DFT results

Q: What does r2SCAN give for C₂N₂S (space group Pbca, no. 61)?
A: The CBM effective mass is 1.61 m0.

Q: What does r2SCAN give for ZnHg3Te4 (space group Amm2)?
A: The density ρ is 7.248 g cm⁻³, the average nearest-neighbor distance ⟨dNN⟩ is 2.753 Å, the a-axis length is 4.563 Å, the b-axis length is 9.136 Å, the lattice constant c is 12.94 Å and the mean Zn-site bond distance (CN = 4) is 2.698 Å.